Calculated properties

At the a mean-field microkinetic model on r²SCAN+rVV10//rev-vdW-DF2 (worse than guessing on published processes) level, thermal ALD of RuAl on Al-terminated RuAl(100) from Ru(C6H6)(chd), then Al(CH3)2Cl, then H2 (doses: 10 Pa for 2 s then 100 Pa for 10 s then 100 Pa for 10 s, with 5 s purges, chd: 1,3-cyclohexadiene) (remark: this model missed its lab check; growth from the precursor alone may be false; the model has no sink for the precursor's carbon, so any that stays limits growth; the cycles deposit an excess of the co-reactant's metal, with solid C favoured; the co-reactant alone keeps depositing its own metal) shows a net growth per cycle of aluminum at a deposition temperature of 300 °C of 1.2 atoms/nm² and a net growth per cycle of ruthenium at a deposition temperature of 300 °C of 0.00 atoms/nm².
According to a mean-field microkinetic model on optB88-vdW//rev-vdW-DF2 (worse than guessing on published processes), thermal-mode ALD of Al3Ta, step 1 Ta(CH3)3Cl2, step 2 AlCl3, step 3 H2, on the Al-terminated Al3Ta(110) growth surface (doses: 10 Pa for 2 s then 100 Pa for 10 s then 100 Pa for 10 s, with 5 s purges) (remark: this model missed its lab check; growth from the precursor alone may be false; the model has no sink for the precursor's carbon, so any that stays limits growth; saturation is unsure, as dense layers rebuild the surface; no growth of Al3Ta, with solid TaC favoured; that may be false, as this functional puts deposition too far uphill; not yet steady) has a net growth per cycle of aluminum at a deposition temperature of 200 °C of -0.0091 atoms/nm² and a net growth per cycle of tantalum at a deposition temperature of 200 °C of 0.00 atoms/nm².
According to a mean-field microkinetic model on rev-vdW-DF2 (worse than guessing on published processes), thermal ALD of NiAl on Al/Ni-terminated NiAl(110) from Ni(iPr-dad)2, then AlH3(N(CH3)3) (doses: 10 Pa for 2 s then 100 Pa for 10 s, with 5 s purges, iPr-dad: 1,4-diisopropyl-1,4-diazabutadiene) (remark: this model missed its lab check; the model has no sink for the precursor's carbon, so any that stays limits growth; the cycles deposit an excess of the co-reactant's metal, off the film's composition; the co-reactant alone keeps depositing its own metal) has a net growth per cycle of aluminum at a deposition temperature of 400 °C of 1.1e+07 atoms/nm² and a net growth per cycle of nickel at a deposition temperature of 400 °C of 0.56 atoms/nm².
At the a mean-field microkinetic model on r²SCAN+rVV10//rev-vdW-DF2 (worse than guessing on published processes) level, thermal ALD of IrAl on Al/Ir-terminated IrAl(110) from IrCp(CO)2, then Al(CH3)3 (doses: 10 Pa for 2 s then 100 Pa for 10 s, with 5 s purges) (remark: this model missed its lab check; the model has no sink for the precursor's carbon, so any that stays limits growth; no growth of IrAl, with solid C favoured; that may be false, as this functional puts deposition too far uphill; the co-reactant alone keeps depositing its own metal; not yet steady) shows a net growth per cycle of aluminum at a deposition temperature of 400 °C of 0.037 atoms/nm² and a net growth per cycle of iridium at a deposition temperature of 400 °C of 0.00 atoms/nm².
According to a mean-field microkinetic model on r²SCAN+rVV10//rev-vdW-DF2 (worse than guessing on published processes), thermal ALD of Al3Sc on Al/Sc-terminated Al3Sc(111) from ScBr3, then AlI3, then H2 (doses: 10 Pa for 2 s then 100 Pa for 10 s then 100 Pa for 10 s, with 5 s purges) (remark: this model missed its lab check; etching; that may be false, as this functional puts deposition too far uphill) has a net growth per cycle of aluminum at a deposition temperature of 400 °C of -0.83 atoms/nm² and a net growth per cycle of scandium at a deposition temperature of 400 °C of -0.28 atoms/nm².
According to a mean-field microkinetic model on optB88-vdW//rev-vdW-DF2 (worse than guessing on published processes), thermal ALD of TiAl on Al-terminated γ-TiAl(110) from Ti(N(CH3)2)2Cl2, then Al(CH3)3 (doses: 10 Pa for 2 s then 100 Pa for 10 s, with 5 s purges) (remark: this model missed its lab check; growth from the precursor alone may be false; the model has no sink for the precursor's carbon, so any that stays limits growth; saturation is unsure, as dense layers rebuild the surface; the cycles deposit an excess of the co-reactant's metal, with solid AlN favoured; not yet steady) has a net growth per cycle of aluminum at a deposition temperature of 400 °C of 1.3 atoms/nm² and a net growth per cycle of titanium at a deposition temperature of 400 °C of 0.00 atoms/nm².
According to a mean-field microkinetic model on RPBE//rev-vdW-DF2 (worse than guessing on published processes), thermal ALD of CoAl on Al/Co-terminated CoAl(110) from Co(EtCp)2, then Al(CH3)2Cl, then H2 (doses: 10 Pa for 2 s then 100 Pa for 10 s then 100 Pa for 10 s, with 5 s purges) (remark: this model missed its lab check; the model has no sink for the precursor's carbon, so any that stays limits growth; no growth of CoAl, with solid C favoured; that may be false, as this functional puts deposition too far uphill) has a net growth per cycle of aluminum at a deposition temperature of 100 °C of 0.00 atoms/nm², a net growth per cycle of cobalt at a deposition temperature of 100 °C of 0.00 atoms/nm², a net growth per cycle of aluminum at a deposition temperature of 200 °C of 0.00 atoms/nm², a net growth per cycle of cobalt at a deposition temperature of 200 °C of 0.00 atoms/nm², a net growth per cycle of aluminum at a deposition temperature of 300 °C of 0.00 atoms/nm² and a net growth per cycle of cobalt at a deposition temperature of 300 °C of 0.00 atoms/nm².
At the a mean-field microkinetic model on rev-vdW-DF2 (worse than guessing on published processes) level, thermal ALD of Al3Ti on Al-terminated Al3Ti(110) from Ti(C6H6)2, then AlH3(N(CH3)3) (doses: 10 Pa for 2 s then 100 Pa for 10 s, with 5 s purges) (remark: this model missed its lab check; the model has no sink for the precursor's carbon, so any that stays limits growth; the cycles deposit an excess of the co-reactant's metal; the co-reactant alone keeps depositing its own metal) shows a net growth per cycle of aluminum at a deposition temperature of 100 °C of 700000 atoms/nm², a net growth per cycle of titanium at a deposition temperature of 100 °C of 0.00 atoms/nm², a net growth per cycle of aluminum at a deposition temperature of 200 °C of 1.3e+07 atoms/nm² and a net growth per cycle of titanium at a deposition temperature of 200 °C of 0.00 atoms/nm².
At the a mean-field microkinetic model on r²SCAN+rVV10//rev-vdW-DF2 (worse than guessing on published processes) level, thermal ALD of CuAl2 on Al-terminated θ-CuAl2(001) from Cu(acac)2, then Al(CH3CH(CH2)CH3)3 (doses: 10 Pa for 2 s then 100 Pa for 10 s, with 5 s purges, acac: acetylacetonate) (remark: this model missed its lab check; the precursor already loosens a ligand as it lands; the model has no sink for the precursor's carbon, so any that stays limits growth; saturation is unsure, as dense layers rebuild the surface; no growth of CuAl2, with solid Al2O3 favoured; that may be false, as this functional puts deposition too far uphill; the co-reactant alone keeps depositing its own metal) shows a net growth per cycle of aluminum at a deposition temperature of 100 °C of 0.00 atoms/nm², a net growth per cycle of copper at a deposition temperature of 100 °C of 0.00 atoms/nm², a net growth per cycle of aluminum at a deposition temperature of 200 °C of 0.00 atoms/nm², a net growth per cycle of copper at a deposition temperature of 200 °C of 0.00 atoms/nm², a net growth per cycle of aluminum at a deposition temperature of 300 °C of 0.00 atoms/nm² and a net growth per cycle of copper at a deposition temperature of 300 °C of 0.00 atoms/nm².
According to a mean-field microkinetic model on r²SCAN+rVV10//rev-vdW-DF2 (worse than guessing on published processes), thermal ALD of RhAl on Al/Rh-terminated RhAl(110) from RhCp(CO)2, then Al(CH3)2Cl, then H2 (doses: 10 Pa for 2 s then 100 Pa for 10 s then 100 Pa for 10 s, with 5 s purges) (remark: this model missed its lab check; the model has no sink for the precursor's carbon, so any that stays limits growth; self-limited growth) has a net growth per cycle of aluminum at a deposition temperature of 300 °C of 4.7 atoms/nm², a net growth per cycle of rhodium at a deposition temperature of 300 °C of 4.7 atoms/nm², a net growth per cycle of aluminum at a deposition temperature of 400 °C of 4.7 atoms/nm² and a net growth per cycle of rhodium at a deposition temperature of 400 °C of 4.5 atoms/nm².